Calculated properties

crystal; space group; system; theory; remark; result
normal-density amorphous SiO2 prepared by bond switching with a single Rh interstitial; -; charge +1, Fermi level at mid-gap, mean over cells' lowest sites; DD-PBE0 on r²SCAN geometries; "not checked against measurements; the glass is a bond-switching model"; solution energy (against a free Rh atom) -2.11 eV
TiSi; Pnma; Cu on Si's site; PBEsol on r²SCAN geometries; not checked against measurements; solution energy (against bulk Cu and bulk Si) 1.42 eV
cubic Al; #225; substitutional tungsten dopant; optB86b-vdW on r²SCAN geometries; not checked against measurements; solution energy (against bulk W) -0.14 eV
trigonal N1 V2; #162; yttrium replacing vanadium, rich limits set by the pure elements or spontaneous vacancies, ignoring other compounds; DFT-r2SCAN; not checked against measurements; "solution energy (V-rich, Y from bulk Y) 2.35 eV; solution energy (N-rich, Y from bulk Y) 0.70 eV"
amorphous W4N with one added Pd atom; -; relaxed from the largest voids, mean over sites; DFT-r2SCAN; "not checked against measurements; a learned potential made the glass; an estimate, as the glass settled further at some sites"; solution energy (against bulk Pd) 0.86 eV
cubic Al1 Mo3; #223; antimony replacing aluminum; DFT-r2SCAN; not checked against measurements; solution energy (against bulk Sb and bulk Al) 1.24 eV
Ta2C; P-3m1; Cd on C's site; DFT-r2SCAN; not checked against measurements; solution energy (against bulk Cd and diamond) 9.83 eV
AuAl2; Fm-3m; Be on Au's site; optB86b-vdW on r²SCAN geometries; not checked against measurements; solution energy (against bulk Be and bulk Au) 1.65 eV
orthorhombic Mo1 N1; #62; osmium replacing nitrogen; PBEsol on r²SCAN geometries; "not checked against measurements; the perfect host can distort, which makes this less sure"; solution energy (against bulk Os and N2) 8.28 eV
an extra Rh atom in amorphous In2O3; -; charge +3, Fermi level at mid-gap, mean over cells' lowest sites; HSE06 on r²SCAN geometries; "not checked against measurements; a learned potential made the glass; charge or spin leaves the guest in some cells; an electronic state is unsure"; solution energy (against a free Rh atom) -6.99 eV
amorphous Si3N4 with one added W atom; -; charge +2, Fermi level at mid-gap, mean over cells' lowest sites; DD-PBE0 on r²SCAN geometries; "not checked against measurements; a learned potential made the glass; the guest binds to a flaw of the glass in some cells; the glass settled further in some cells"; solution energy (against a free W atom) -4.05 eV
tetragonal Al3 Ru2; #139; tantalum replacing aluminum, the lowest of the inequivalent sites; DFT-r2SCAN; not checked against measurements; solution energy (against bulk Ta and bulk Al) -0.22 eV
cubic N1 W1; #221; bound Cl–vacancy pair, with the vacancy on the N site,, Cl next to 4 W and 8 N, including the vacancy's formation, Cl taken from HCl with release of H2, removed N referred to the pure element; PBEsol on rescaled r²SCAN geometries; not checked against measurements; "solution energy (without zero-point energy) 3.88 eV; solution energy (with zero-point energy from r2SCAN) 3.90 eV"
cubic C1 Nb1; #225; interstitial chlorine atom, most stable site, Cl taken from HCl with release of H2; r²SCAN+rVV10 on rescaled r²SCAN geometries; "not checked against measurements; the defect's cell may have distorted, which slightly raises its energy; the small cell strains the interstitial, raising its energy"; "solution energy (without zero-point energy) 7.49 eV; solution energy (with zero-point energy from r2SCAN) 7.50 eV"
hexagonal Nb1 Si2; #180; hafnium replacing silicon, rich limits set by the pure elements or spontaneous vacancies, ignoring other compounds; RPBE on r²SCAN geometries; not checked against measurements; "solution energy (Nb-rich, Hf from bulk Hf) 0.88 eV; solution energy (Si-rich, Hf from bulk Hf) 1.67 eV"
tetragonal N1 W2; #141; interstitial cobalt atom; PBEsol on r²SCAN geometries; "not checked against measurements; the host's order may not be its lowest; a lower, disordered structure isn't counted"; solution energy (against bulk Co) 3.04 eV
trigonal C1 W2; #162; antimony replacing tungsten; optB86b-vdW on r²SCAN geometries; not checked against measurements; solution energy (against bulk Sb and bulk W) 4.39 eV
cubic Ni3 Si1; #221; interstitial iodine atom, most stable site, I takes a site of Si and pushes that atom out, I next to 12 Ni, host Ni/Si displaced off the lattice sites, I taken from HI with release of H2; DFT-r2SCAN; "not checked against measurements; the lowest interstitial has a host atom off its site, which may take a high barrier to reach; the whole cell distorts with the interstitial, so it may depend much on the cell's size; the small cell strains the interstitial, raising its energy"; "solution energy (without zero-point energy) 7.97 eV; solution energy (with zero-point energy) 7.99 eV"
Zr2Al2O7 in non-crystalline form; -; one Ne atom, at one cell's lowest site, centred 2.26 Å from the nearest atom of the undisturbed glass, closest contact Ne to O 2.45 Å; r²SCAN+rVV10; "not checked against measurements; a learned potential made the glass"; "solution energy (from the free gas, negative if bound) 0.27 eV; zero-point correction to the solution energy 0.03 eV"
Ru; P63/mmc; S trapped at a vacancy, S next to 9 Ru, including the vacancy's formation, S taken from S2 gas; PBEsol on rescaled r²SCAN geometries; not checked against measurements; "solution energy (without zero-point energy) 0.85 eV; solution energy (with zero-point energy from r2SCAN) 0.86 eV"
cubic Al1 Ni3; #221; bound Br–vacancy pair, with the vacancy on the Al site,, Br next to 12 Ni, including the vacancy's formation, Br taken from HBr with release of H2, removed Al referred to the pure element; r²SCAN+rVV10 on rescaled r²SCAN geometries; "not checked against measurements; run without spin, though r2SCAN would give the crystal moments"; "solution energy (without zero-point energy) 4.66 eV; solution energy (with zero-point energy from r2SCAN) 4.65 eV"
cubic Ag; #225; substitutional antimony dopant; PBEsol on r²SCAN geometries; not checked against measurements; solution energy (against bulk Sb) -0.29 eV
cubic Ni1 Si2; #225; cobalt replacing nickel; PBEsol on r²SCAN geometries; not checked against measurements; solution energy (against bulk Co and bulk Ni) -0.72 eV
Ti3SiC2; P63/mmc; Ag on Ti's site, the lowest of the inequivalent sites; PBEsol on r²SCAN geometries; not checked against measurements; solution energy (against bulk Ag and bulk Ti) 4.58 eV